According to mBEEF, BaSrSn₂N₄ in I4̄ has a hole effective mass (harmonic mean over directions) of 1.306 m0. At the r2SCAN level, Nb₂Ni in I4/mcm shows a ρλ product along [001] of 7.903 10⁻¹⁶ Ω m². At the HISS level, monoclinic barium carbonate shows a calculated minimum direct energy gap of 7.318 eV. According to LDA, AuInTe₄ in C2/m (remark: doubtful: it includes the strain energy of another functional's geometry) has a ΔEf of -0.09 eV per atom. According to HSE12, CoPt₂Cu in C2/m has a net magnetization of 0.70 μ_B/atom. According to LDA, WMoVC3 in P-6 has a density of electronic states g(E) within roughly 0.2 eV on either side of the Fermi level of 0.488 states/eV per atom. According to HSE06, LaPd₂Sn in R3̄m has a calculated band-gap energy of 0.00 eV. According to r2SCAN, V₃Mo₃Ni₂ in R32 has an average volume per atom of 13.5 Å³/atom.